First-principles data

formula & functional & d$_{min}$ (film–substrate) [angstrom] & interface dipole Δ [eV] \\
\hline
rock-salt LaBi (100)/trigonal BaMg$_{2}$Sb$_{2}$ (10$\bar{1}$1) & r2SCAN+rVV10 & 2.91 & 0.333 \\